DFT results

Zr₄HfCrN₆ in C2/m by DFT (PBEsol) -> volume 12.5 Å³ per atom
Hf4BO3 in Pm-3m by RPA@r²SCAN -> energy of formation -1.92 eV per atom
SiGe₄C₃ in I4̄2m, (100) in-plane biaxial strain of +4.5% by DFT (PBEsol) -> energy relative to the unstrained cell 43.57 meV/atom, mean in-plane stress, positive in tension 10.48 GPa
Zr4CrN5 in R-3m by r2SCAN meta-GGA -> density of states within about 0.2 eV of the Fermi level 0.290 states/eV per atom, spin polarisation near the Fermi level -18.41 %, largest spin moment on one atom 2.567 μB